Calculated properties

| compound | symmetry | functional | result |
|---|---|---|---|
| RbInThCl6 | P-31c | r²SCAN+rVV10 | magnitude of CQ(In) 52.6 MHz; frequency of the uppermost In NQR line 8.76 MHz; EFG Vzz (Th) 9.73 ×10²¹ V/m²; EFG asymmetry parameter η at the Th site 0.00; magnitude of CQ(Th) 732 MHz; frequency of the uppermost Th NQR line 220 MHz |
| KSrLaCl6 | P-31c | r²SCAN+rVV10 | magnitude of CQ(Sr) 17.7 MHz; frequency of the uppermost Sr NQR line 2.95 MHz; EFG Vzz (La) 4.81 ×10²¹ V/m²; EFG asymmetry parameter η at the La site 0.00; magnitude of CQ(La) 23.9 MHz; frequency of the uppermost La NQR line 5.13 MHz |
| ZrRu4Al3 | P4/mmm | r2SCAN | magnitude of CQ(Ru) 8.35 MHz; frequency of the uppermost Ru NQR line 2.37 MHz |
| CrNi9Sb2 | P4/mmm | r2SCAN | magnitude of CQ(Sb) 16.8 MHz; frequency of the uppermost Sb NQR line 5.04 MHz |
| NaHgSb | P63mc | r²SCAN+rVV10 | magnitude of CQ(Sb) 20.9 MHz; frequency of the uppermost Sb NQR line 6.27 MHz |
| Ca2LaCu4Ga2 | C2/m | r2SCAN | magnitude of CQ(La) 54.2 MHz; frequency of the uppermost La NQR line 11.2 MHz; EFG Vzz (Ga) 3.77 ×10²¹ V/m²; EFG asymmetry parameter η at the Ga site 0.43; magnitude of CQ(Ga) 15.6 MHz; frequency of the uppermost Ga NQR line 8.02 MHz |
| Ca2CoRh2Ir2B4 | Fmmm | r2SCAN | magnitude of CQ(B) 1.04 MHz; frequency of the uppermost B NQR line 0.570 MHz |
| BiScO3 | C2/m | r2SCAN | magnitude of CQ(Sc) 12.7 MHz; frequency of the uppermost Sc NQR line 2.61 MHz |
| Fr2CrVS4 | Fddd | r²SCAN+rVV10 | magnitude of CQ(S) 3.16 MHz; frequency of the uppermost S NQR line 1.63 MHz |
| AgSn2Sb2 | C2/m | r²SCAN+rVV10 | magnitude of CQ(Sb) 10.9 MHz; frequency of the uppermost Sb NQR line 2.94 MHz |
| K2Yb2BiSb | P4mm | r²SCAN+rVV10 | magnitude of CQ(Sb) 57.3 MHz; frequency of the uppermost Sb NQR line 17.2 MHz |
| CaCu(CO3)2 | P-1 | r²SCAN+U | magnitude of CQ(Cu) 100 MHz; frequency of the uppermost Cu NQR line 50.1 MHz; EFG Vzz (C) 2.95 ×10²¹ V/m²; EFG asymmetry parameter η at the C site 0.27 |